{"formula": "Pt3Mg2Si", "sg": "R-3m", "xc": "PET-OMat-S (machine-learned potential)", "lowest zone-center optical phonon frequency (negative if imaginary) [1/cm]": -25.94}
{"formula": "Ru2IrO6", "sg": "P-3m1", "case": "+0.8% biaxial strain in the (0001) plane", "xc": "r2SCAN", "lattice parameter along the a axis [Å]": 3.473, "c-axis length [Å]": 8.201, "crystallographic density Dx [g/cm3]": 9.505, "average distance from each atom to its closest neighbor [Å]": 2.063, "minimum distance from Ru to its nearest neighbors [Å]": 2.060, "distance from Ru to its farthest first-shell neighbor [Å]": 2.120}
{"formula": "AlAg2O4", "sg": "I4_1/a", "case": "on the lattice of Ag2InO4", "xc": "PBEsol", "remark": "doubtful: the average over energy may be far from the value at the Fermi level itself, and can even change the other way", "electronic density of states near the Fermi level (within about 0.4 eV) [states/eV per atom]": 0.535}
{"formula": "Ga2MgSiAs4", "sg": "Ama2", "xc": "r2SCAN", "formation energy from the elements [eV/atom]": -0.38}
{"formula": "AgMg2CaSi", "sg": "I4mm", "xc": "SevenNet-0 (machine-learned potential)", "Hill-averaged shear modulus GH [GPa]": 16.18, "Young's modulus (Voigt–Reuss–Hill average) [GPa]": 43.24, "c11 [GPa]": 61.42, "c12 [GPa]": 30.85, "c13 [GPa]": 35.73, "c33 [GPa]": 70.24}
{"formula": "Ba2SiTeSe3", "sg": "P2_1/m", "xc": "SevenNet-l3i5+D3(BJ) (machine-learned potential)", "K0 [GPa]": 29}
{"formula": "Ge7Si5", "sg": "Pm", "xc": "r2SCAN", "V/N [Å³/atom]": 21.6}
{"formula": "manganese silicon telluride", "sg": "P-31c", "xc": "HSE06", "remark": "not the ground state", "calculated Eg [eV]": 0.00}
{"formula": "AuTi4AsN2", "sg": "P-6m2", "xc": "LDA", "electronic density of states near the Fermi level (within about 0.2 eV) [states/eV per atom]": 0.485}
{"formula": "Cu4AgAl5", "sg": "P4/mmm", "case": "-1.2% uniaxial strain along [110]", "xc": "PBEsol", "electronic density of states near the Fermi level (within about 0.2 eV) [states/eV per atom]": 0.333}
{"formula": "In3CuSb2Se2", "sg": "P-4m2", "xc": "HSE06", "calculated Eg [eV]": 0.19}
{"formula": "Ni4PtPd2Fe", "sg": "P2/m", "xc": "BEEF-vdW", "total magnetic moment per atom [μ_B/atom]": 0.82}
{"formula": "GdAl2", "sg": "Fd-3m", "xc": "PBEsol", "V/N [Å³/atom]": 20.0}
{"formula": "C18H12AuS12", "sg": "P-1", "xc": "SOGGA", "electronic density of states near the Fermi level (within about 0.4 eV) [states/eV per atom]": 0.126}
{"formula": "IrBaO2", "sg": "Cmcm", "case": "-1% biaxial strain in the (010) plane", "xc": "r2SCAN+SOC", "calculated Eg [eV]": 0.00}
{"formula": "NiPSiO", "sg": "Pmc2_1", "case": "on the lattice of MnPSiO", "xc": "HSE06", "calculated Eg [eV]": 0.00}
{"formula": "HfSe2", "sg": "R-3m", "xc": "r2SCAN+D3(BJ)", "V/N [Å³/atom]": 25.7}
{"formula": "AuTlRb2H6", "sg": "Fm-3m", "xc": "r2SCAN", "electronic density of states near the Fermi level (within about 0.2 eV) [states/eV per atom]": 0.179, "Hill-averaged shear modulus GH [GPa]": 20.44, "Young's modulus (Voigt–Reuss–Hill average) [GPa]": 48.53, "Poisson's ratio from the Hill-averaged bulk and shear moduli": 0.187, "polycrystalline P-wave velocity [km s⁻¹]": 2.921, "vt (polycrystal) [km s⁻¹]": 1.812}
{"formula": "Al3CoRu2", "sg": "P4/mmm", "xc": "r2SCAN", "crystallographic density Dx [g/cm3]": 7.473, "average distance from each atom to its closest neighbor [Å]": 2.532, "lattice parameter along the a axis [Å]": 2.940, "c-axis length [Å]": 8.792, "average distance from the Ru site to its 14 nearest neighbors [Å]": 2.726}
{"formula": "Hf5ZrSe8", "sg": "P1", "case": "-0.5% uniaxial strain along [001]", "xc": "MVS", "calculated Eg [eV]": 0.00}
{"formula": "Pd9MoTa2", "sg": "P4/mmm", "case": "+2.4% biaxial strain in the (001) plane", "xc": "MACE-MPA-0 (machine-learned potential)", "strain energy [meV atom⁻¹]": 14.21, "average in-plane stress (σxx + σyy)/2 (tensile > 0) [GPa]": 5.614}
{"formula": "GaAlIn8As10", "sg": "Cm", "case": "-1% uniaxial strain along [010]", "xc": "r2SCAN", "lattice parameter along the a axis [Å]": 7.396, "cell parameter along the b axis [Å]": 21.07, "c-axis length [Å]": 7.396, "crystallographic density Dx [g/cm3]": 5.402, "average distance from each atom to its closest neighbor [Å]": 2.564, "minimum distance from As to its nearest neighbors [Å]": 2.452}
{"formula": "Ga3LaMg4", "sg": "P4/mmm", "xc": "HSE06", "calculated Eg [eV]": 0.00}
{"formula": "Ru2NbTa3", "sg": "C2/m", "xc": "MACE-MPA-0 (machine-learned potential)", "formation energy from the elements [eV/atom]": -0.28}